DFT results

Q: What does r2SCAN+rVV10 give for tetragonal Cs$_2$Cd$_6$Te$_7$ [P4$_2$nm]?
A: The shear modulus is 6 GPa and the Young's modulus is 17 GPa.